Al2CaSr2As4 (space group C2/m, no. 12)
functional: DFT-r2SCAN
E_g (r2SCAN, no SOC): 0.55 eV

MgLa2H8 (space group Immm, no. 71)
functional: DFT-r2SCAN
modulus of the magnesium nuclear quadrupole coupling e²Qq/h: 10.1 MHz
highest zero-field quadrupole resonance frequency of the Mg nuclei: 2.99 MHz

BaSrBi (space group F-43m)
functional: r2SCAN+rVV10
electronic density of states at the Fermi level N(E_F): 0.55 per eV per atom

AgSbS2O8 (space group R-3, no. 148)
functional: DFT-r2SCAN
bulk elastic modulus: 45 GPa

TlRb2TeSe (space group P21/m, no. 11)
functional: r2SCAN+rVV10
mean Bader effective charge Q_B of Rb: 0.79 e
mean Bader effective charge Q_B of Tl: 0.33 e
mean Bader effective charge Q_B of Te: -0.76 e
mean Bader effective charge Q_B of Se: -1.14 e

Fe2CoSnC (space group Cmmm)
functional: DFT-r2SCAN
net magnetization: 0.00 μ_B/atom

Sn3Ni4Sb9 (space group Cm, no. 8)
functional: DFT-r2SCAN
electronic density of states at the Fermi level N(E_F): 0.31 per eV per atom

SrAu11Zn (space group C2/m)
functional: DFT-r2SCAN
N_4d(E_F) of Sr in states/(eV·Sr atom): 0.30
N_5d(E_F) of Au in states/(eV·Au atom): 0.078
N_3d(E_F) of Zn in states/(eV·Zn atom): 0.006